Computed values

Formula & Space group & Case & Functional & Remark & Result & experiment \\
\hline
tetragonal TaMn2Ga intermetallic & #123 & - & HSE & - & computed bandgap energy 0.00 eV & - \\
tetragonal HfAg2Au intermetallic & #139 & - & optB88-vdW & - & mean density of states in a window of roughly ±0.2 eV centred on E_F 0.532 states/eV per atom; average Fermi velocity 4.681 10⁵ m/s & - \\
rhombohedral BaTiO3 & #160 & (11-20)-plane biaxial strain: -0.8% & HSE & - & computed bandgap energy 3.85 eV & BaTiO3 (P4mm): band gap = 3.2 eV (undoped) \\
rhombohedral ordered Mg0.8Zn0.2O & #166 & - & LDA (VWN) & - & computed bandgap energy 3.47 eV & - \\
1T-HfS2 & P-3m1 & - & rVV10 & doubtful & c-axis κ_lat at 300 K 3.060 W m⁻¹ K⁻¹ & - \\
monoclinic silver antimonide Ag3Sb11 & #8 & - & DFT-LDA & - & electron band mass 0.28 mₑ & - \\
MoW2N6 & C222 & - & GGA-PBEsol & - & aggregate shear-wave velocity V_S 2.130 km/s; Debye characteristic temperature from elastic data 261.4 K & - \\
Hg2Al & Cmmm & - & HSE & - & atomic volume 22.4 Å3/atom & - \\
cubic ZrAuCu4 intermetallic & #216 & (111) plane strained biaxially by +1.6%, remaining dimensions unchanged & EAM (force field) & without LO-TO splitting & highest Γ-point phonon frequency 341 cm-1 & - \\
YNiSi2 & R-3m & - & DFT-LDA & - & atomic volume 15.8 Å3/atom & - \\
trigonal magnesium tin selenide MgSnSe2 & #156 & - & HSE & - & computed bandgap energy 1.77 eV & - \\
tetragonal CoSn2 intermetallic & #140 & under uniaxial strain of -1.5% in the [110] direction & MS2 & - & mean density of states in a window of roughly ±0.2 eV centred on E_F 0.444 states/eV per atom & - \\
tetragonal Ag5In intermetallic & #123 & - & PET-OMAD-S (machine-learned potential) & without LO-TO splitting & highest Γ-point phonon frequency 157 cm-1 & - \\
orthorhombic Ti5VNiPd intermetallic & #25 & (100)-plane biaxial strain: +4.5% & r²SCAN & - & wavenumber of the lowest-lying optical phonon at the Brillouin zone centre (negative if imaginary) 128.1 cm-1 & - \\
trigonal Rb3Cl2Br & #164 & - & r²SCAN & without LO-TO splitting & highest Γ-point phonon frequency 149 cm-1 & - \\
tetragonal silver chromium bismuth chloride AgCr2BiCl8 & #97 & - & r²SCAN+rVV10 & not the ground state & total magnetic moment per atom 0.67 μB per atom & - \\